Cs2GdScSe4 (space group P-3m1) by r²SCAN+rVV10 -> unsigned quadrupole coupling constant (QCC) of Gd 32.0 MHz, highest nuclear quadrupole resonance frequency of gadolinium 16.0 MHz, electric field gradient (EFG) Vzz at scandium nuclei 0.91 ×10²¹ V/m², scandium electric field gradient (EFG) asymmetry parameter 0.00, unsigned quadrupole coupling constant (QCC) of Sc 4.86 MHz, highest nuclear quadrupole resonance frequency of scandium 1.04 MHz
KCoRhCl6 (space group C2, monoclinic) by r²SCAN+U+rVV10 -> unsigned quadrupole coupling constant (QCC) of Co 85.7 MHz, highest nuclear quadrupole resonance frequency of cobalt 18.4 MHz, electric field gradient (EFG) Vzz at rhodium nuclei 1.02 ×10²¹ V/m², rhodium electric field gradient (EFG) asymmetry parameter 0.16